Calculated properties

Within DFT-PBEsol, Sc2In2YN5 (C2/m) is found to have a frequency of the lowest Γ-point optical mode (negative values denote imaginary frequencies) of 113.6 1/cm, an ε∞ (isotropic average) of 9.251, a κl,avg (300 K) of 7.526 W/(m·K), a κl,avg (300 K, no isotope scattering) of 7.529 W/(m·K) and a directionally averaged long-wavelength refractive index of 3.042.
Zn₄SeTe₃ (I-42m) was studied in PET-OMAD-S (machine-learned potential), where its frequency of the lowest Γ-point optical mode (negative values denote imaginary frequencies) equals 54.78 1/cm.